Pb2HgO2(SO4) (P-1), (001) surface | DFT-r2SCAN | surface formation energy: 0.2 J/m^2
orthorhombic CaHfO3 | r²SCAN (on a learned potential's structures, which DFT didn't relax again where its forces were small, with any size correction from that potential's own relaxations) | migration barrier Em for 3D O diffusion by the vacancy mechanism: 0.75 eV
Zr2ZnAs (No. 11) | DFT-r2SCAN | modulus of elasticity in shear: 77 GPa | Young modulus: 193 GPa
La4Mg (No. 139) | DFT-r2SCAN | total magnetic moment per atom: 0.1 μB/atom
Ho3SbO7 (No. 63), (011)-oriented surface | DFT-r2SCAN | surface formation energy: 1.1 J/m^2
AgCd2AlS4 (No. 121) | DFT-PBEsol | total magnetic moment per atom: 0.0 μB/atom
ordered Ge0.5Si0.5Se2 (No. 82) | DFT-r2SCAN | volumetric mass density: 4.22 g/cm^3 | decomposition energy (negative if stable): 7 meV atom⁻¹ | cohesive energy of the solid: 3.52 eV atom⁻¹
AgHg2GaS4 (I-4) | DFT-r2SCAN | volume per atom: 24 Å³/atom
SrGa2O4 (No. 14), neutral v_O | DFT-r2SCAN | change in total cell magnetization due to one vacancy: 0.00 Bohr magnetons
Gd2Co2In (No. 65) | DFT-r2SCAN | B0: 71 GPa
Ti3Ni4Ga2 (No. 164) | DFT-r2SCAN | volume per atom: 13 Å³/atom
Sc2O (R-3m) | r²SCAN+rVV10 | enthalpy of formation: -2.1 eV atom⁻¹